Calculated properties

AlCr2NbSe6 (space group R3, No. 146) / hybrid DFT (HSE06) / largest spin moment on one atom 3.028 μB